DFT results

Compound; Space group; Case; Functional; Remark; Formation energy [eV/atom]
MnIr2Al3; P4/mmm, No. 123; -; DFT-r2SCAN; doubtful; -0.81
MgHf2Ni4Al; P-3m1, No. 164; -; DFT-HSE06; doubtful: it includes the strain energy of another functional's geometry; -0.48
TiAu4; Pnma; -; DFT-HSE06; -; -0.27
Hf4ZrSSe9; P3m1, No. 156; -; rVV10; -; -1.32
ZrVI6; P-31m; -; r2SCAN+D3(BJ); -; -1.26
Zr5S2Se4Te4; P3m1, No. 156; -; r2SCAN+D3(BJ); -; -1.42
ZrIrSi; P-62m, No. 189; -; DFT-r2SCAN; -; -1.18
HfAlNbN3; P-3m1, No. 164; ordered P-3m1 structure with 33% unlike-atom pairs; DFT-PBEsol; -; -1.36
MgZn2S3; C222; -; SevenNet-0+D3(BJ) (machine-learned potential); -; -1.07
CuAgIn2S3Te; Cm, No. 8; -; DFT-HSE06; -; -0.51
SrInSn4; Immm, No. 71; -; r2SCAN+SOC; doubtful: it includes the strain energy of another functional's geometry; -0.27
Al5N3As2; C2; -; DFT-HSE06; doubtful: it includes the strain energy of another functional's geometry; -0.87